Calculated properties

rev-vdW-DF2 predicts that the reaction Ti(N(CH3)2)2Cl2* + Si* → Ti(N(CH3)2)2Cl* + SiCl* on Si-terminated C49-TiSi2(021) (axes a < c < b) has a Ti-Cl distance in the transition state (breaking bond) of 2.37 Å, a Cl-Si distance in the transition state (forming bond) of 2.78 Å, a magnitude of the transition state's imaginary frequency (rigid slab) of 19 cm-1, a net Bader charge on the adsorbate in the transition state of -1.00 e and a zero-point correction to the forward barrier of 0.00 eV.
r²SCAN-D4//ωB97X-D3(BJ) predicts that the gas-phase dissociative ionization e⁻ + MgCp(CF3) → Mg(CF3) + Cp⁺ + 2 e⁻ (remark: not checked against measurements) has a thermochemical threshold energy at 0 K of 11.68 eV.
ωB97X-D3(BJ) gives the gas-phase oxidative addition Mo(EtCp)2 + CH4 → MoH(EtCp)2(CH3) a Hirshfeld charge on the Mo in the first reactant of 0.36 e, a C-H distance (reacting bond in the second reactant) of 1.10 Å, a C-H Mayer bond order (reacting bond in the second reactant) of 1.00 and a Hirshfeld charge on the C in the second reactant of -0.17 e.
binary-encounter-Bethe (BEB) theory on G0W0 levels//ωB97X-D3(BJ) predicts that gaseous Ru(CO)2(PMe3) (name: dicarbonyl(trimethylphosphine)ruthenium) (remark: not checked against measurements) has a total electron-impact ionization cross section at 50 eV of 26.5 Å², a total electron-impact ionization cross section at 70 eV of 27.8 Å², a total electron-impact ionization cross section at 100 eV of 27.0 Å², a total electron-impact ionization cross section at 200 eV of 21.6 Å², a total electron-impact ionization cross section at 500 eV of 12.7 Å² and a total electron-impact ionization cross section at 1000 eV of 7.75 Å².
HSE06 predicts that an O vacancy with added H near the Al₂O₃/As-terminated In₀.₅Ga₀.₅As(001) interface (1.0 Å into the amorphous Al₂O₃ from interface 1, the upper (001) face of In₀.₅Ga₀.₅As terminated in arsenic, against Al₂O₃) (remark: one site in one model; includes a wider rearrangement of the stack; not checked against measurements) has a binding energy (positive if bound) relative to a free H atom (charge 0 before and after) of 0.77 eV, a binding energy (positive if bound) relative to a free H atom (Fermi level at the VBM of In0.5Ga0.5As) of 1.68 eV, a binding energy (positive if bound) relative to a free H atom (Fermi level at mid-gap of In0.5Ga0.5As) of 1.42 eV and a binding energy (positive if bound) relative to a free H atom (Fermi level at the CBM of In0.5Ga0.5As) of 1.25 eV.
PBEsol at r²SCAN's lattice predicts that O on F's site next to a vacancy of F in CaF2 in Fm-3m (charge +1, C2v symmetry, local vibrational mode: the only one) (remark: may lie within the host's longitudinal optical band) has a harmonic wavenumber of 429 cm-1.
PW6B95-D3(BJ)//ωB97X-D3(BJ) gives the gas-phase ligand-exchange reaction B(CH₃)₃ + SiCl(CH₃)₃ → BCl(CH₃)₂ + Si(CH₃)₄ (remark: not checked against measurements) an activation enthalpy at 298 K (from separated reactants, singlet path) of 175.6 kJ/mol.
r2SCAN gives Ti₂N in No. 136 (anti-rutile-type structure, in tension along [100], other stresses relaxed) a distance between the Ti-N neighbours that the load stretches most (at 0% tensile strain) of 2.072 Å, a distance between the Ti-N neighbours that the load stretches most (at 1% tensile strain) of 2.078 Å, a distance between the Ti-N neighbours that the load stretches most (at 2.5% tensile strain) of 2.092 Å, a distance between the Ti-N neighbours that the load stretches most (at 5% tensile strain) of 2.121 Å, a distance between the Ti-N neighbours that the load stretches most (at 7.5% tensile strain) of 2.155 Å and a distance between the Ti-N neighbours that the load stretches most (at 10% tensile strain) of 2.194 Å.
LAK on r²SCAN geometries predicts that an In atom (bonded to 6 O; 2.97 Å from the defect) at interstitial H (charge +1; as a hydroxyl; nearest metals Zn at 2.4 Å, In at 2.5 Å, In at 2.6 Å, In at 2.7 Å and In at 3.0 Å) in amorphous indium gallium zinc oxide with an atomic ratio of In:Ga:Zn = 5:1:6 (remark: such values missed their lab check, which had only other elements; a learned potential made the glass; the structure isn't a minimum in HSE06) has a quadrupole coupling C_Q of ¹¹⁵In of 193 MHz.
r²SCAN+rVV10 predicts that polar orthorhombic (Pca21) Hf₀.₅Zr₀.₅O₂ with Sc on 12.5% of the cation sites and W on 6.25% of the cation sites (no applied stress, Hf₁₃Zr₁₃Sc₄W₂O₆₄ quasirandom supercell (one configuration), homogeneous reversal via polar-spacer layer interchange) has a mean travel of the anions relative to the cations of 0.525 Å and an effective charge of an anion over its travel of -1.94 e.
HSE06 gives the point defect Tiᵢ in argutite (GeO₂) a distance from the Ti atom to its nearest neighbour, O (charge +4) of 1.77 Å and a distance from the Ti atom to its nearest neighbour, O (charge +2) of 1.83 Å.
HSE06 predicts that an O vacancy with added NH near the a-La₂O₃/a-SiO₂ interface (distance from interface 1 into the amorphous La₂O₃: 0.5 Å) (remark: one site in one model; the passivant doesn't stay bonded at the defect; includes a wider rearrangement of the stack; involves a charge at which the stack's own anions bond to each other; an unsure charge correction; its depth differs with its charge; this method missed its lab check) has a transition level above valence band of amorphous La2O3 (+5/+3) of 1.51 eV.